(100)-oriented Os8ReMo surface (Amm2, orthorhombic)
functional: r2SCAN meta-GGA
surface energy: 3.05 J/m2